DFT results

Task: estimate the DFT (PBEsol) result for Cu3NiAl6 in Amm2.
Answer: average DOS within approximately ±0.2 eV of the Fermi level 0.380 states/eV per atom

Task: estimate the DFT (PBEsol) result for V2InN in R3m.
Answer: average DOS within approximately ±0.2 eV of the Fermi level 0.748 states/eV per atom and mean Fermi velocity ⟨v_F⟩ 2.923 10⁵ m/s

Task: estimate the r2SCAN meta-GGA result for Al2HfVN4 in R3m (cell parameters taken from Cr2HfVN4).
Answer: average DOS within approximately ±0.2 eV of the Fermi level 0.228 states/eV per atom

Q: What does DFT (PBEsol) give for NbV3 in P4/nmm?
A: The average DOS within approximately ±0.2 eV of the Fermi level is 1.529 states/eV per atom.

Q: What does r2SCAN meta-GGA give for Y2CoNi4Si3 in P-4m2 (at a pressure of 6 GPa)?
A: The average DOS within approximately ±0.2 eV of the Fermi level is 0.615 states/eV per atom, the spin polarization P close to the Fermi level is -11.63 % and the largest atomic spin magnetic moment is 1.898 μ_B.

Task: estimate the DFT-LDA result for CoNi4Al5 in P3m1 (at a pressure of 4 GPa).
Answer: average DOS within approximately ±0.2 eV of the Fermi level 0.705 states/eV per atom, spin polarization P close to the Fermi level -20.54 % and largest atomic spin magnetic moment 0.858 μ_B

Q: What does HISS give for ErV2 in P6/mmm (remark: doubtful)?
A: The average DOS within approximately ±0.2 eV of the Fermi level is 0.449 states/eV per atom.

Q: What does HSE06 hybrid DFT give for BaRh3Cu2 in P6/mmm?
A: The average DOS within approximately ±0.2 eV of the Fermi level is 0.685 states/eV per atom, the G_H is 45.60 GPa, the E_Hill is 121.6 GPa, the elastic constant C11 is 174.0 GPa, the elastic constant C12 is 108.2 GPa and the elastic constant C13 is 83.98 GPa.

Task: estimate the rev-vdW-DF2 result for AuCu I (+1.6% strain applied along the [110] axis).
Answer: average DOS within approximately ±0.2 eV of the Fermi level 0.311 states/eV per atom, strain-induced change in total energy 0.854 meV per atom and uniaxial tensile stress (negative in compression) 0.931 GPa

Q: What does DFT (PBEsol) give for MnCo7 in Im-3m?
A: The average DOS within approximately ±0.2 eV of the Fermi level is 1.335 states/eV per atom, the spin polarization P close to the Fermi level is -73.09 %, the G_H is 69.55 GPa, the E_Hill is 188.7 GPa, the elastic constant C11 is 248.1 GPa and the elastic constant C12 is 205.3 GPa.

Q: What does HSE06 hybrid DFT give for CrRu3 in Pm-3m (+2.4% [001] uniaxial strain, lateral dimensions fixed)?
A: The average DOS within approximately ±0.2 eV of the Fermi level is 0.694 states/eV per atom.

Task: estimate the HSE06 hybrid DFT result for Mo2ZnC in R-3m.
Answer: average DOS within approximately ±0.2 eV of the Fermi level 0.522 states/eV per atom and mean Fermi velocity ⟨v_F⟩ 5.045 10⁵ m/s

Q: What does rev-vdW-DF2 give for Mg4Pt2Ag in R-3m?
A: The average DOS within approximately ±0.2 eV of the Fermi level is 0.351 states/eV per atom.

Q: What does WC give for Pd2Pb3 in P6_3/mmc?
A: The average DOS within approximately ±0.2 eV of the Fermi level is 0.388 states/eV per atom.

Task: estimate the DFT (PBEsol) result for ordered ScHf0.5Ti0.5RuCo in P4mm (shear strain of +3.38% between the [001] and [110] directions).
Answer: average DOS within approximately ±0.2 eV of the Fermi level 0.405 states/eV per atom, largest atomic spin magnetic moment 0.001 μ_B, strain-induced change in total energy 3.238 meV per atom and τ 2.059 GPa

Task: estimate the LDA (VWN) result for CsMnO2 in Fd-3m.
Answer: average DOS within approximately ±0.2 eV of the Fermi level 0.401 states/eV per atom, spin polarization P close to the Fermi level 45.01 % and largest atomic spin magnetic moment 3.259 μ_B

Task: estimate the optB88-vdW result for PtS2F2 in C2/m.
Answer: average DOS within approximately ±0.2 eV of the Fermi level 0.482 states/eV per atom

Task: estimate the MS0 result for Ba2PdIn7 in P-4m2 (remark: doubtful).
Answer: average DOS within approximately ±0.2 eV of the Fermi level 0.374 states/eV per atom

Task: estimate the DFT (PBEsol) result for Ta2Se3 in P2_1/m (+1.5% strain applied along the [100] axis).
Answer: average DOS within approximately ±0.2 eV of the Fermi level 0.369 states/eV per atom, strain-induced change in total energy 1.486 meV per atom and uniaxial tensile stress (negative in compression) 1.648 GPa

Task: estimate the mBEEF result for TiRu4Al3 in P4/mmm.
Answer: average DOS within approximately ±0.2 eV of the Fermi level 0.701 states/eV per atom

Task: estimate the DFT (PBEsol) result for Mg2Zr2NiPdIn2 in P-4m2.
Answer: average DOS within approximately ±0.2 eV of the Fermi level 0.422 states/eV per atom

Q: What does WC give for Pt3Zn4 in R-3m?
A: The average DOS within approximately ±0.2 eV of the Fermi level is 0.362 states/eV per atom.

Q: What does r2SCAN meta-GGA give for FeCo4In5 in P4/mmm?
A: The average DOS within approximately ±0.2 eV of the Fermi level is 0.571 states/eV per atom, the spin polarization P close to the Fermi level is -38.73 % and the largest atomic spin magnetic moment is 2.881 μ_B.

Task: estimate the DFT-LDA result for TiNi5 in Cmmm ((001) biaxial strain, ε = -1.5%).
Answer: average DOS within approximately ±0.2 eV of the Fermi level 0.969 states/eV per atom